Computed values

the Boltzmann equation for a metal (on r²SCAN's electron-phonon coupling, with PBEsol's spin-orbit correction) gives cubic PtCu7 [Fm-3m] an electron MFP at 300 K (r²SCAN, incl. SOC correction if any) of 35.1 nm, a phonon-limited electrical resistivity at 300 K (r2SCAN, including any spin-orbit correction) of 3.58 μΩ-cm, a ρ(300 K) for 8 nm × 8 nm wire (r2SCAN, SOC-corrected where applicable) of 18.2 μΩ-cm, a Drude relaxation time at 300 K of 40.1 fs, a resistivity along the most resistive direction divided by that along the least resistive (r²SCAN, any spin-orbit correction included) of 1.00 and a phonon-limited resistivity at 300 K along the most conductive direction (r2SCAN, with any spin-orbit correction) of 3.58 μΩ-cm. phonons alone in r²SCAN, at 300 K predicts that rhombohedral indium(I) sulfide [R-3m] has an electron MFP at 300 K (r²SCAN, incl. SOC correction if any) of 3.8 nm and a resistivity due to electron-phonon scattering at 300 K of 72.99 μΩ-cm. the Boltzmann equation for a metal (on r²SCAN's electron-phonon coupling, with PBEsol's spin-orbit correction) predicts that BaZnSn3 [I4mm] has an electron MFP at 300 K (r²SCAN, incl. SOC correction if any) of 7.2 nm, a phonon-limited electrical resistivity at 300 K (r2SCAN, including any spin-orbit correction) of 23.21 μΩ-cm, a ρ(300 K) for 8 nm × 8 nm wire (r2SCAN, SOC-corrected where applicable) of 26.5 μΩ-cm, a Drude momentum relaxation time of electrons at 300 K in r2SCAN, with any spin-orbit coupling correction included of 6.7 fs, an electrical resistivity anisotropy ratio (max/min) of 9.94 and an electrical resistivity due to phonon scattering at 300 K along the least resistive direction of 16.25 μΩ-cm. phonons alone in r²SCAN, at 300 K gives monoclinic Mg2Ag5 [C2/c] an electron MFP at 300 K (r²SCAN, incl. SOC correction if any) of 26.1 nm and a phonon-limited electrical resistivity at 300 K (r2SCAN, including any spin-orbit correction) of 4.65 μΩ-cm.